Relaxed structures from a DFT study of interstitial O near the interface of SiO2 on Si3N4

They can include metastable forms and reference structures, such as a clean host or a free molecule. Learned potentials proposed many of the starting structures, and made any amorphous part.

A periodic cell (H11N81O76Si97, charge +2), relaxed in r2SCAN:
265
Lattice="11.3 0 0 0 11.3 0 0.0291 0.0511 25.4063" pbc="T T T"
Si 3.3 9.599 0.047
O 6.503 10.124 0.091
Si 6.954 8.57 0.199
N 1.859 6.463 0.315
O 10.528 10.594 0.324
O 9.046 5.894 0.355
N 10.803 7.88 0.45
N 4.025 11.136 0.368
Si 9.648 2.238 0.65
N 4.247 8.301 0.703
O 5.042 5.894 0.776
N 1.787 9.288 0.794
O 11.084 2.95 0.911
Si 1.173 2.05 1.088
Si 6.16 4.763 1.068
Si 5.587 10.934 1.096
N 8.316 3.079 1.26
Si 3.506 3.873 1.357
Si 10.059 6.623 1.381
O 3.301 0.398 1.485
N 6.266 1.036 1.638
N 9.278 0.862 1.846
O 2.49 2.684 1.783
N 5.107 3.504 1.762
N 6.649 7.986 1.825
Si 1.586 6.166 1.942
Si 10.654 11.139 1.876
N 11.261 5.538 1.996
Si 7.788 1.587 2.057
N 0.657 0.94 2.265
Si 5.022 8.421 2.276
N 2.797 5.046 2.369
N 7.142 5.274 2.419
Si 1.396 9.234 2.52
N 5.069 10.103 2.557
Si 5.55 2.158 2.767
Si 8.073 3.884 2.756
N 11.063 9.783 2.83
Si 7.421 6.917 2.911
N 9.171 7.099 2.901
H 10.377 9.034 2.85
N 1.542 7.585 3.042
Si 3.772 11.114 2.997
N 7.128 2.546 3.407
Si 11.011 4.675 3.449
H 3.637 6.964 3.449
N 2.422 10.198 3.561
N 9.505 3.919 3.711
N 4.448 7.531 3.655
N 4.399 1.28 3.774
N 0.891 3.494 3.791
H 9.696 1.595 3.876
Si 0.708 1.76 3.854
Si 2.411 4.293 3.854
N 10.46 1.379 4.496
Si 9.699 6.786 4.543
N 11.197 6.063 4.644
N 6.865 7.278 4.587
N 2.446 5.723 4.747
Si 1.382 6.98 4.696
N 1.964 1.185 4.923
N 3.437 3.564 5.024
Si 5.251 7.189 5.134
Si 1.884 10.752 5.109
Si 3.532 1.906 5.167
H 7.414 2.453 5.199
N 8.559 5.57 5.266
Si 9.067 3.955 5.41
N 0.321 10.437 5.684
Si 10.281 0.347 5.783
N 9.262 7.846 5.843
N 8.05 2.72 5.964
Si 3.309 5.02 5.977
N 4.878 5.691 6.037
Si 7.822 6.875 5.976
N 1.863 7.753 6.204
H 10.946 4.929 6.3
N 3.077 10.193 6.258
N 8.912 10.734 6.286
N 5.07 8.272 6.537
H 5.547 10.69 6.464
N 10.246 4.255 6.605
N 4.173 1.572 6.741
Si 3.351 8.572 6.785
Si 9.297 9.14 6.908
Si 4.278 11.172 7.011
N 10.748 0.902 7.304
N 2.274 5.212 7.381
N 7.013 6.588 7.432
Si 0.364 10.678 7.384
Si 5.802 5.299 7.459
Si 7.455 2.519 7.559
N 6.059 3.576 7.668
Si 1.819 6.842 7.731
N 7.698 9.202 7.756
Si 7.978 10.94 7.768
N 6.796 0.906 7.945
Si 6.345 8.167 7.892
N 10.749 9.339 7.963
Si 4.667 2.589 8.129
N 1.629 0.244 8.167
N 0.56 3.213 8.278
Si 10.226 3.846 8.255
N 3.176 7.734 8.319
Si 0.526 1.528 8.419
N 8.916 2.763 8.51
Si 1.959 4.119 8.651
N 4.214 10.87 8.73
N 3.247 3.124 8.907
N 4.894 5.578 8.858
N 0.579 6.994 8.927
N 8.884 11.221 9.204
Si 5.657 0.405 9.274
Si 0.228 8.643 9.307
Si 4.295 7.048 9.466
N 5.614 8.18 9.479
Si 2.594 11 9.461
Si 9.39 1.527 9.622
N 10.186 4.942 9.554
H 5.237 5.006 9.623
N 5.086 1.896 9.736
N 1.695 9.564 9.865
N 11.086 1.334 9.976
H 9.337 4.924 10.102
N 1.681 4.865 10.174
Si 0.229 5.792 10.202
N 6.475 10.672 10.304
Si 3.554 2.328 10.453
N 2.399 1.023 10.686
Si 8.051 11.212 10.708
N 10.895 8.718 10.893
Si 5.862 9.171 10.873
N 8.424 1.619 11.008
N 3.842 6.517 11.041
H 8.775 7.099 11.026
Si 0.639 0.895 11.403
Si 2.907 5.042 11.374
Si 1.171 9.229 11.478
N 3.648 3.502 11.731
N 11.139 6.289 11.824
Si 9.942 7.581 11.775
O 7.047 8.768 11.935
N 4.455 9.2 11.92
Si 3.756 7.661 12.337
N 0.953 10.7 12.271
N 8.702 10.786 12.25
N 2.02 8.019 12.389
Si 9.07 1.202 12.528
N 10.776 1.62 12.603
O 2.196 5.426 12.788
O 5.586 4.762 12.924
Si 1.123 6.629 12.937
Si 7.437 9.956 13.029
N 6.084 11.08 13.045
Si 4.521 3.558 13.283
N 9.596 8.191 13.327
Si 4.606 10.265 13.342
O 3.256 11.152 13.532
O 5.399 2.256 13.595
H 10.192 8.98 13.562
O 8.028 1.657 13.704
N 4.637 7.07 13.759
Si 1.698 10.758 13.814
Si 6 5.978 13.915
O 7.442 6.774 13.876
Si 6.493 1.16 13.988
Si 0.108 1.891 14.154
O 1.214 3.055 14.177
O 0.793 6.887 14.504
Si 8.401 7.945 14.536
O 0.878 0.548 14.633
O 3.595 3.758 14.635
O 1.522 9.414 14.649
N 7.563 9.452 14.668
N 4.84 9.551 14.915
O 10.243 2.176 15.207
O 6.19 5.167 15.312
Si 4.493 7.921 15.268
Si 2.247 3.261 15.431
O 6.37 0.535 15.493
Si 1.499 8.017 15.452
Si 6.281 10.192 15.662
O 3.017 7.623 15.834
O 9.116 7.74 15.96
O 2.439 1.83 16.225
O 5.606 7.387 16.342
O 1.492 4.306 16.459
Si 6.313 5.954 16.721
Si 10.226 1.936 16.805
O 10.485 5.746 16.819
O 0.744 8.241 16.844
O 0.097 0.93 17.25
O 8.753 1.429 17.159
Si 9.295 6.755 17.232
O 7.807 6.09 17.334
O 6.174 9.933 17.26
Si 1.702 0.856 17.362
Si 0.17 4.603 17.401
O 1.975 10.529 17.46
O 10.52 3.316 17.553
O 5.457 5.089 17.739
Si 1.213 9.211 18.074
O 4.691 2.737 18.354
Si 7.975 1.735 18.537
O 7.293 3.205 18.506
O 9.677 7.471 18.646
Si 5.834 10.728 18.642
O 2.269 1.533 18.721
Si 5.817 3.851 18.703
O 4.371 0.102 18.751
O 6.826 0.668 18.754
O 11.121 9.67 18.767
O 0.57 5.01 18.895
Si 3.837 1.591 19.119
O 2.104 8.275 19.084
Si 9.979 8.805 19.53
O 9.049 1.489 19.714
O 8.567 9.56 19.728
O 6.035 9.786 19.951
O 3.864 6.432 20.11
O 5.791 4.532 20.165
Si 2.521 7.329 20.35
Si 0.741 4.871 20.49
O 3.948 2.043 20.665
O 1.846 3.714 20.725
Si 7.395 9.797 20.837
O 1.331 6.342 20.883
Si 4.869 5.532 21.036
O 10.562 8.672 21.054
Si 8.984 0.944 21.234
O 10.673 4.459 21.313
Si 3.159 3.174 21.5
O 7.693 11.267 21.502
O 2.892 8.314 21.581
O 10.27 11.32 21.571
O 4.011 4.486 21.941
O 5.809 6.483 21.938
O 7.337 8.642 21.98
O 8.986 2.334 22.074
Si 10.846 9.908 22.092
O 1.142 10.156 22.273
Si 10.077 3.467 22.484
O 2.705 2.403 22.827
Si 6.867 7.327 22.811
Si 2.179 9.041 22.801
O 11.318 2.597 23.041
O 8.136 6.395 23.232
O 10.172 9.46 23.496
Si 1.451 2.879 23.688
O 9.387 4.248 23.743
O 1.48 4.564 23.747
O 1.263 8.049 23.722
O 3.307 9.565 23.837
O 3.731 6.468 23.952
Si 8.381 5.314 24.422
N 6.196 7.72 24.358
Si 2.575 5.459 24.548
H 9.539 1.741 24.714
O 1.585 1.871 24.961
O 6.961 4.734 25.018
Si 4.778 7.083 25.051
Si 10.02 9.26 25.077
O 3.389 4.215 25.206
Si 1.133 7.97 25.327
O 8.54 8.757 25.375

A periodic cell (H11N81O76Si97, charge +1, net moment 1 μB), relaxed in r2SCAN:
265
Lattice="11.3 0 0 0 11.3 0 0.0291 0.0511 25.4063" pbc="T T T"
Si 3.124 9.521 0.054
O 6.242 10.184 0.136
Si 6.857 8.658 0.21
O 3.348 11.167 0.21
N 1.777 6.417 0.309
O 10.521 10.613 0.326
O 8.994 5.896 0.362
N 10.674 7.861 0.407
Si 9.684 2.325 0.716
O 5.023 5.942 0.8
N 4.188 8.374 0.76
N 1.65 9.177 0.785
O 11.147 3.001 0.957
Si 1.19 2.042 1.061
Si 6.158 4.813 1.099
N 4.023 0.232 1.313
Si 3.525 3.824 1.339
N 8.382 3.178 1.375
Si 9.995 6.62 1.41
Si 5.72 10.986 1.39
O 2.62 2.516 1.676
N 6.461 1.058 1.81
N 5.139 3.508 1.755
N 6.609 8.028 1.817
N 9.354 0.933 1.856
Si 1.54 6.125 1.947
Si 10.678 11.156 1.881
N 11.207 5.532 2.017
N 0.741 0.897 2.218
Si 7.929 1.704 2.224
N 2.74 4.96 2.329
Si 4.989 8.393 2.33
N 7.119 5.354 2.437
Si 1.341 9.181 2.52
N 5.131 10.068 2.741
Si 5.618 2.217 2.825
N 11.037 9.782 2.829
Si 8.084 4.012 2.865
N 9.152 7.157 2.89
H 10.319 9.066 2.9
Si 7.396 6.995 2.954
N 1.518 7.549 3.048
Si 3.783 11.124 3.066
N 7.145 2.673 3.504
Si 11.015 4.654 3.487
H 3.604 6.918 3.498
N 2.406 10.199 3.491
N 4.404 7.507 3.676
N 4.429 1.304 3.766
Si 0.745 1.721 3.834
N 0.912 3.452 3.75
N 9.536 3.895 3.795
Si 2.414 4.27 3.862
H 9.81 2.008 4.183
N 10.499 1.319 4.452
Si 9.668 6.767 4.534
N 11.177 6.049 4.646
N 6.827 7.447 4.574
N 2.439 5.703 4.728
Si 1.364 6.955 4.722
N 2.014 1.151 4.879
N 3.453 3.56 5.018
N 8.432 5.601 5.097
Si 1.894 10.726 5.104
Si 3.55 1.909 5.184
Si 5.249 7.244 5.164
H 7.459 2.523 5.252
Si 9.049 4.088 5.511
N 0.33 10.438 5.666
Si 10.288 0.346 5.786
N 9.273 7.822 5.839
Si 7.791 6.897 5.921
N 8.111 2.755 6.009
Si 3.321 5.029 5.978
N 4.886 5.698 6.016
N 1.866 7.732 6.208
N 3.09 10.169 6.225
N 8.921 10.719 6.272
H 5.557 10.721 6.413
H 10.823 5.133 6.464
N 5.07 8.31 6.553
N 4.178 1.565 6.74
N 10.158 4.415 6.722
Si 3.363 8.548 6.808
Si 9.299 9.12 6.898
Si 4.289 11.156 6.991
N 10.749 0.881 7.314
N 2.288 5.195 7.376
Si 5.81 5.299 7.438
N 7.014 6.588 7.394
Si 0.364 10.666 7.383
Si 7.488 2.518 7.588
N 6.078 3.57 7.665
Si 1.828 6.819 7.748
N 7.7 9.192 7.742
Si 7.99 10.929 7.761
N 6.806 0.899 7.934
Si 6.336 8.165 7.867
N 10.764 9.311 7.944
N 1.644 0.228 8.147
Si 4.691 2.586 8.133
N 0.594 3.184 8.271
Si 10.259 3.828 8.288
N 3.17 7.711 8.328
Si 0.542 1.519 8.421
N 8.946 2.735 8.538
Si 1.965 4.089 8.644
N 4.225 10.852 8.708
N 4.911 5.568 8.846
N 3.274 3.118 8.908
N 0.573 6.966 8.934
N 8.892 11.184 9.198
Si 5.672 0.388 9.256
Si 0.23 8.623 9.303
Si 2.598 10.977 9.447
Si 4.301 7.035 9.453
N 5.62 8.167 9.469
Si 9.415 1.48 9.618
N 10.218 4.882 9.631
H 5.277 5.007 9.608
N 5.104 1.875 9.733
N 1.689 9.558 9.866
N 11.101 1.289 9.979
H 9.419 4.769 10.238
N 1.714 4.86 10.17
Si 0.249 5.764 10.219
N 6.478 10.657 10.303
Si 3.567 2.308 10.441
N 2.419 1 10.677
Si 8.062 11.184 10.69
N 10.893 8.698 10.891
Si 5.865 9.154 10.858
N 8.437 1.587 11.003
N 3.871 6.506 11.041
H 8.786 7.059 11.048
Si 0.652 0.869 11.387
Si 2.932 5.033 11.364
Si 1.169 9.218 11.468
N 3.665 3.485 11.727
N 11.16 6.267 11.846
Si 9.962 7.553 11.775
O 7.039 8.747 11.936
N 4.46 9.193 11.917
N 8.707 10.756 12.244
Si 3.76 7.653 12.326
N 0.954 10.683 12.279
N 2.029 8.014 12.393
Si 9.079 1.17 12.514
N 10.781 1.593 12.601
O 2.229 5.418 12.788
O 5.597 4.754 12.931
Si 1.147 6.616 12.936
Si 7.435 9.943 13.014
N 6.087 11.071 13.044
Si 4.53 3.545 13.269
N 9.608 8.17 13.331
Si 4.605 10.26 13.328
H 10.183 8.981 13.543
O 3.262 11.154 13.533
O 5.417 2.253 13.602
O 8.044 1.632 13.701
N 4.639 7.065 13.764
Si 1.704 10.749 13.806
Si 5.996 5.974 13.918
O 7.446 6.758 13.897
Si 6.506 1.149 13.978
Si 0.113 1.872 14.139
O 1.215 3.042 14.165
O 0.823 6.87 14.512
Si 8.406 7.943 14.528
O 0.889 0.538 14.643
O 3.603 3.742 14.631
O 1.542 9.412 14.662
N 7.565 9.445 14.659
N 4.835 9.553 14.91
O 10.254 2.175 15.2
O 6.171 5.163 15.324
Si 4.497 7.925 15.262
Si 2.249 3.256 15.411
Si 1.514 8.011 15.449
O 6.379 0.532 15.49
Si 6.282 10.188 15.64
O 3.028 7.625 15.858
O 9.106 7.755 15.968
O 2.434 1.834 16.229
O 5.613 7.399 16.346
O 1.489 4.306 16.439
Si 6.309 5.964 16.719
Si 10.221 1.945 16.793
O 10.482 5.754 16.805
O 0.74 8.239 16.837
O 8.742 1.454 17.15
Si 9.288 6.757 17.222
O 6.175 9.939 17.248
O 0.082 0.936 17.26
O 7.807 6.081 17.331
Si 1.689 0.862 17.354
Si 0.169 4.608 17.373
O 10.514 3.326 17.542
O 1.957 10.536 17.47
O 5.457 5.12 17.762
Si 1.193 9.213 18.062
O 4.681 2.764 18.353
Si 7.966 1.75 18.527
O 7.282 3.22 18.525
O 9.662 7.464 18.648
Si 5.824 10.743 18.614
O 4.363 0.125 18.724
O 6.818 0.68 18.745
O 2.255 1.544 18.716
Si 5.809 3.874 18.712
O 11.101 9.663 18.766
O 0.573 5.016 18.868
Si 3.824 1.609 19.102
O 2.086 8.281 19.08
Si 9.953 8.803 19.524
O 9.04 1.493 19.704
O 8.539 9.559 19.72
O 6.007 9.806 19.933
O 3.836 6.43 20.106
O 5.775 4.543 20.184
Si 2.491 7.325 20.335
Si 0.71 4.876 20.462
O 3.932 2.059 20.652
O 1.813 3.72 20.717
Si 7.362 9.81 20.822
O 1.295 6.345 20.865
Si 4.84 5.541 21.044
O 10.516 8.677 21.057
Si 8.956 0.957 21.226
O 10.628 4.475 21.27
Si 3.129 3.18 21.486
O 7.665 11.279 21.487
O 2.848 8.296 21.581
O 10.239 11.332 21.577
O 3.975 4.494 21.942
O 5.756 6.504 21.96
O 7.282 8.666 21.975
O 8.94 2.354 22.058
Si 10.793 9.911 22.098
O 1.091 10.132 22.287
Si 10.027 3.498 22.454
O 2.666 2.395 22.801
Si 6.804 7.368 22.83
Si 2.097 8.983 22.798
O 11.274 2.633 22.996
O 8.071 6.445 23.264
O 10.114 9.473 23.499
Si 1.407 2.887 23.651
O 9.338 4.298 23.698
O 1.478 4.563 23.729
O 1.17 7.979 23.693
O 3.213 9.493 23.855
O 3.692 6.503 23.993
Si 8.336 5.337 24.428
N 6.123 7.796 24.364
Si 2.558 5.448 24.559
H 9.55 1.886 24.76
O 1.508 1.871 24.911
O 6.927 4.738 25.032
Si 4.731 7.136 25.09
Si 9.954 9.303 25.087
O 3.405 4.216 25.193
Si 1.002 7.89 25.3
O 8.423 8.983 25.379

A periodic cell (H11N81O76Si97, charge +2, net moment 2 μB), relaxed in r2SCAN:
265
Lattice="11.3 0 0 0 11.3 0 0.0291 0.0511 25.4063" pbc="T T T"
O 8.409 8.927 0.003
Si 3.129 9.513 0.048
O 6.249 10.167 0.131
Si 6.87 8.644 0.209
O 3.335 11.163 0.216
N 1.789 6.409 0.303
O 10.543 10.6 0.319
O 8.989 5.89 0.377
N 10.683 7.853 0.412
Si 9.699 2.301 0.689
O 5.024 5.945 0.813
N 4.198 8.37 0.761
N 1.658 9.165 0.784
O 11.15 2.99 0.959
Si 1.198 2.035 1.053
Si 6.153 4.809 1.096
N 4.024 0.216 1.31
N 8.388 3.148 1.34
Si 3.53 3.814 1.334
Si 10.006 6.611 1.407
Si 5.719 10.968 1.379
O 2.622 2.511 1.681
N 9.364 0.915 1.847
N 6.455 1.044 1.793
N 5.143 3.501 1.759
N 6.622 8.018 1.828
Si 1.556 6.121 1.938
Si 10.692 11.142 1.87
N 11.219 5.531 2.016
N 0.747 0.892 2.216
Si 7.932 1.676 2.191
N 2.75 4.954 2.329
Si 4.998 8.384 2.327
N 7.127 5.333 2.442
Si 1.352 9.173 2.513
N 5.14 10.058 2.743
Si 5.625 2.203 2.815
Si 8.091 3.978 2.814
N 11.048 9.774 2.831
Si 7.409 6.975 2.944
N 9.161 7.124 2.916
H 10.331 9.057 2.888
N 1.533 7.543 3.044
Si 3.794 11.114 3.064
N 7.164 2.65 3.483
Si 11.023 4.659 3.476
H 3.64 6.887 3.494
N 2.415 10.192 3.492
N 4.429 7.491 3.68
N 4.438 1.295 3.767
Si 0.751 1.72 3.821
N 0.911 3.454 3.756
N 9.527 3.914 3.773
Si 2.421 4.266 3.857
H 9.784 1.939 4.105
N 10.504 1.325 4.448
Si 9.697 6.777 4.558
N 6.857 7.357 4.596
N 2.455 5.7 4.727
N 11.197 6.044 4.657
Si 1.385 6.955 4.71
N 2.014 1.151 4.877
N 3.453 3.554 5.02
Si 1.897 10.726 5.094
Si 3.554 1.902 5.178
H 7.443 2.493 5.241
N 8.516 5.588 5.235
Si 5.259 7.21 5.17
Si 9.063 4.011 5.472
N 0.332 10.441 5.663
Si 10.29 0.347 5.775
N 9.281 7.841 5.851
N 8.095 2.725 6.002
Si 3.322 5.019 5.977
N 4.887 5.687 6.036
Si 7.815 6.902 5.973
N 1.874 7.737 6.198
N 3.092 10.174 6.227
N 8.921 10.733 6.28
H 10.933 4.991 6.372
H 5.556 10.71 6.437
N 5.081 8.298 6.546
N 4.179 1.565 6.741
N 10.237 4.309 6.663
Si 3.368 8.553 6.796
Si 9.306 9.14 6.91
Si 4.285 11.159 7.001
N 10.756 0.9 7.296
N 2.273 5.2 7.369
N 7.014 6.592 7.428
Si 0.374 10.677 7.374
Si 5.807 5.299 7.461
Si 7.468 2.516 7.587
N 6.07 3.571 7.668
Si 1.825 6.834 7.737
N 7.703 9.2 7.749
Si 7.986 10.939 7.768
N 6.801 0.903 7.943
Si 6.339 8.173 7.888
N 10.766 9.335 7.95
Si 4.677 2.586 8.134
N 1.642 0.243 8.152
N 0.564 3.208 8.287
Si 10.229 3.847 8.297
N 3.176 7.717 8.318
Si 0.532 1.521 8.418
N 8.926 2.758 8.536
Si 1.967 4.116 8.65
N 4.218 10.859 8.716
N 3.253 3.117 8.903
N 4.899 5.569 8.861
N 0.575 6.987 8.924
N 8.892 11.209 9.203
Si 5.662 0.395 9.268
Si 0.231 8.641 9.306
Si 4.296 7.042 9.464
N 5.614 8.176 9.478
Si 2.594 10.99 9.455
Si 9.399 1.508 9.629
N 10.191 4.935 9.596
H 5.26 5.01 9.629
N 5.089 1.884 9.734
N 1.689 9.567 9.865
N 11.095 1.323 9.974
N 1.694 4.869 10.17
H 9.371 4.871 10.185
Si 0.239 5.794 10.212
N 6.478 10.663 10.3
Si 3.556 2.32 10.45
N 2.405 1.015 10.679
Si 8.056 11.199 10.703
N 10.889 8.713 10.888
Si 5.86 9.165 10.872
N 8.428 1.606 11.009
N 3.851 6.517 11.043
H 8.777 7.083 11.035
Si 0.645 0.885 11.4
Si 2.917 5.042 11.373
Si 1.166 9.228 11.474
N 3.652 3.497 11.727
N 11.147 6.285 11.834
Si 9.947 7.575 11.775
O 7.041 8.762 11.938
N 4.453 9.202 11.918
N 8.703 10.773 12.249
Si 3.753 7.663 12.335
N 0.949 10.696 12.275
N 2.019 8.021 12.389
Si 9.071 1.188 12.526
N 10.776 1.611 12.599
O 2.205 5.425 12.788
O 5.583 4.765 12.926
Si 1.13 6.628 12.939
Si 7.432 9.954 13.025
N 6.082 11.081 13.042
Si 4.522 3.556 13.278
N 9.595 8.185 13.329
Si 4.601 10.269 13.337
O 3.255 11.161 13.527
O 5.405 2.259 13.594
H 10.185 8.98 13.558
O 8.032 1.648 13.703
N 4.628 7.073 13.763
Si 1.699 10.759 13.811
Si 5.988 5.982 13.92
O 7.435 6.77 13.889
Si 6.495 1.159 13.983
Si 0.106 1.885 14.147
O 1.208 3.053 14.169
O 0.804 6.885 14.508
Si 8.396 7.948 14.533
O 0.878 0.546 14.637
O 3.593 3.752 14.63
O 1.532 9.417 14.653
N 7.559 9.454 14.665
N 4.83 9.559 14.913
O 10.238 2.174 15.198
O 6.166 5.169 15.32
Si 4.488 7.931 15.267
Si 2.242 3.263 15.42
O 6.367 0.538 15.49
Si 1.501 8.02 15.452
Si 6.275 10.195 15.652
O 3.016 7.631 15.852
O 9.105 7.756 15.964
O 2.429 1.836 16.224
O 5.605 7.401 16.343
O 1.484 4.311 16.445
Si 6.304 5.966 16.72
Si 10.211 1.946 16.795
O 10.481 5.762 16.806
O 0.729 8.251 16.836
O 8.736 1.446 17.155
Si 9.285 6.762 17.223
O 0.08 0.943 17.255
O 7.803 6.088 17.326
O 6.17 9.943 17.255
Si 1.685 0.867 17.357
Si 0.16 4.611 17.378
O 10.502 3.331 17.535
O 1.954 10.541 17.467
O 5.453 5.119 17.759
Si 1.189 9.22 18.066
O 4.68 2.762 18.345
Si 7.961 1.749 18.533
O 7.281 3.22 18.522
O 9.658 7.472 18.646
Si 5.819 10.744 18.625
O 4.357 0.123 18.728
O 2.253 1.55 18.716
Si 5.806 3.872 18.709
O 6.813 0.681 18.754
O 11.099 9.672 18.77
O 0.56 5.012 18.875
Si 3.824 1.611 19.1
O 2.083 8.281 19.075
Si 9.95 8.809 19.524
O 9.035 1.496 19.711
O 8.537 9.564 19.727
O 6.003 9.804 19.941
O 3.839 6.434 20.106
O 5.77 4.541 20.181
Si 2.491 7.325 20.33
Si 0.707 4.877 20.468
O 3.936 2.065 20.648
O 1.808 3.72 20.724
Si 7.36 9.811 20.828
O 1.298 6.345 20.866
Si 4.84 5.541 21.041
O 10.518 8.678 21.056
Si 8.951 0.958 21.231
O 10.628 4.479 21.284
Si 3.132 3.182 21.482
O 7.661 11.279 21.496
O 2.847 8.301 21.576
O 10.234 11.334 21.587
O 3.973 4.498 21.944
O 5.762 6.496 21.962
O 7.287 8.664 21.982
O 8.937 2.354 22.067
Si 10.79 9.911 22.097
O 1.087 10.135 22.3
Si 10.028 3.495 22.458
O 2.674 2.391 22.799
Si 6.814 7.36 22.824
Si 2.096 8.983 22.792
O 11.274 2.626 23.001
O 8.081 6.439 23.268
O 10.108 9.46 23.497
Si 1.412 2.878 23.641
O 9.346 4.286 23.719
O 1.483 4.554 23.732
O 1.174 7.974 23.691
O 3.219 9.484 23.853
O 3.704 6.496 23.992
Si 8.34 5.331 24.43
N 6.139 7.781 24.371
Si 2.57 5.439 24.549
H 9.58 1.847 24.739
O 1.517 1.865 24.907
O 6.928 4.738 25.038
Si 4.74 7.13 25.087
Si 9.963 9.294 25.082
O 3.419 4.211 25.191
Si 1.009 7.88 25.293
